Computed values

## B2 CuPd
GGA-PBE results
remark: doubtful: the cell and its end members may not have kept one structure
ΔE_mix vs. Fm-3m Pd and Fm-3m Cu: -122.4 meV per atom